{"formula": "monoclinic HfO2", "sg": "P21/c", "case": "chromium replacing hafnium, charge -1, 3 unpaired electrons", "xc": "HSE06", "smallest eigenvalue of the on-site force-constant matrix of Cr [eV/Å²]": 15.3, "on-site IFC of Cr (intermediate axis) [eV/Å²]": 17.1, "on-site force constant of Cr along the stiffest direction [eV/Å²]": 22.9}